Computed values

Sb2STe2 [R3m] by DFT-LDA -> hole eff. mass (directional harmonic avg.) 0.192 m_e
ScAlN2 [Cm] by GGA-PBEsol -> hole eff. mass (directional harmonic avg.) 0.483 m_e